Computed values

Crystal & Case & Theory & Remark & In 3d chemical shift in binding energy, referenced to the average of all In sites in the defect-free film [eV] \\
\hline
InGaZnO4 with an amorphous structure & In atom (with a share of the trapped electrons; neighbours O at 2.11, 2.26, 2.26 and 2.30 Å; nearest metal Zn at 2.55 Å; 1.87 Å from the defect) at an O vacancy holding one H (charge -1; as H on metal; the missing O was bonded to 3 In and 1 Zn; nearest metals Zn at 1.6 Å, In at 1.9 Å, In at 2.4 Å, In at 2.4 Å and Ga at 3.5 Å) & LAK ΔSCF on r2SCAN geometries & not checked against measurements; a learned potential made the glass; metals trap two of the electrons, and in HSE06 such forms are almost never as stable as charge +1; without the cell's charged background, about 0.2 eV higher per unit of positive charge & -0.46 \\